Calculated properties

| Crystal | Symmetry | Method | Result |
|---|---|---|---|
| FOP | P21, #4 | r2SCAN+rVV10 | mean phonon frequency (P) 432 cm-1; mean phonon frequency (O) 481 cm-1; mean phonon frequency (F) 319 cm-1 |
| AgCd2GaS4 | I-42m, #121 | r2SCAN | mean phonon frequency (Ag) 67 cm-1; mean phonon frequency (Cd) 98 cm-1; mean phonon frequency (Ga) 181 cm-1; mean phonon frequency (S) 256 cm-1 |
| As2O5 | P41212 | r2SCAN | mean phonon frequency (As) 323 cm-1; mean phonon frequency (O) 504 cm-1 |
| DyAg2In | Fm-3m | r2SCAN | mean phonon frequency (Dy) 100 cm-1; mean phonon frequency (Ag) 86 cm-1; mean phonon frequency (In) 102 cm-1 |
| As4Be2GeSn | I-4, #82 | r2SCAN | mean phonon frequency (Be) 469 cm-1; mean phonon frequency (Sn) 145 cm-1; mean phonon frequency (Ge) 193 cm-1; mean phonon frequency (As) 179 cm-1 |
| H5K3Zn | I4/mcm, #140 | r2SCAN | mean phonon frequency (K) 106 cm-1; mean phonon frequency (Zn) 126 cm-1; mean phonon frequency (H) 825 cm-1 |
| Ca3O12Si3V2 | P-1, #2 | r2SCAN+U | mean phonon frequency (Ca) 231 cm-1; mean phonon frequency (V) 307 cm-1; mean phonon frequency (Si) 573 cm-1; mean phonon frequency (O) 491 cm-1 |
| Ca2NiO6Pt | P21/c, #14 | r2SCAN+U | mean phonon frequency (Ca) 210 cm-1; mean phonon frequency (Ni) 216 cm-1; mean phonon frequency (Pt) 183 cm-1; mean phonon frequency (O) 397 cm-1 |
| As2BaGeO8 | C2/m, #12 | r2SCAN | mean phonon frequency (Ba) 87 cm-1; mean phonon frequency (Ge) 281 cm-1; mean phonon frequency (As) 336 cm-1; mean phonon frequency (O) 477 cm-1 |
| hambergite (BBe2HO4) | - | r2SCAN | mean phonon frequency (Be) 693 cm-1; mean phonon frequency (H) 1735 cm-1; mean phonon frequency (B) 936 cm-1; mean phonon frequency (O) 556 cm-1 |
| MgNiO4Pd | Imma, #74 | r2SCAN+U | mean phonon frequency 388 cm-1; Debye temperature of the mean phonon frequency 744 K; widest phonon gap 0 cm-1; zero point energy 72.2 meV/atom; isochoric specific heat at 298 K 0.509 J/(g K) |
| MnS6Sc2Zr | R3, #146 | r2SCAN | mean phonon frequency (Mn) 131 cm-1; mean phonon frequency (Sc) 203 cm-1; mean phonon frequency (Zr) 153 cm-1; mean phonon frequency (S) 231 cm-1 |
| CaAu2 | Imma | r2SCAN | mean phonon frequency (Ca) 145 cm-1; mean phonon frequency (Au) 77 cm-1 |
| Bi12NbO20 | I23 | r2SCAN | mean phonon frequency (Bi) 100 cm-1; mean phonon frequency (Nb) 258 cm-1; mean phonon frequency (O) 350 cm-1 |
| Ag2CdGeSe3Te | Cm, #8 | r2SCAN+rVV10 | mean phonon frequency (Ag) 76 cm-1; mean phonon frequency (Cd) 90 cm-1; mean phonon frequency (Ge) 188 cm-1; mean phonon frequency (Te) 109 cm-1; mean phonon frequency (Se) 147 cm-1 |
| InMo3Se3 | P63/m, #176 | r2SCAN | mean phonon frequency (In) 35 cm-1; mean phonon frequency (Mo) 221 cm-1; mean phonon frequency (Se) 141 cm-1 |
| Ni3Ta | Pmmn, #59 | r2SCAN | mean phonon frequency (Ta) 133 cm-1; mean phonon frequency (Ni) 206 cm-1 |
| In3Te4 | R-3m, #166 | r2SCAN+rVV10 | mean phonon frequency (In) 93 cm-1; mean phonon frequency (Te) 92 cm-1 |
| Al2WO6 | P42/mnm | r2SCAN | mean phonon frequency (Al) 398 cm-1; mean phonon frequency (W) 196 cm-1; mean phonon frequency (O) 511 cm-1 |
| CaEuRb2Sb2 | P-4m2, #115 | r2SCAN+rVV10 | mean phonon frequency (Rb) 56 cm-1; mean phonon frequency (Ca) 157 cm-1; mean phonon frequency (Eu) 86 cm-1; mean phonon frequency (Sb) 88 cm-1 |
| Rb3Mn2Cl7 | I4/mmm | r2SCAN+U+rVV10 | mean phonon frequency (Rb) 66 cm-1; mean phonon frequency (Mn) 156 cm-1; mean phonon frequency (Cl) 141 cm-1 |
| BaN2Si | Cmce, #64 | r2SCAN | mean phonon frequency (Ba) 102 cm-1; mean phonon frequency (Si) 521 cm-1; mean phonon frequency (N) 540 cm-1 |
| O5ScSr2Zn | Cmc21, #36 | r2SCAN | mean phonon frequency 269 cm-1; Debye temperature of the mean phonon frequency 517 K; widest phonon gap 10 cm-1; zero point energy 50.1 meV/atom; isochoric specific heat at 298 K 0.524 J/(g K) |
| O11Sr4Zr4 | P1, #1 | r2SCAN | mean phonon frequency (Sr) 123 cm-1; mean phonon frequency (Zr) 222 cm-1; mean phonon frequency (O) 366 cm-1 |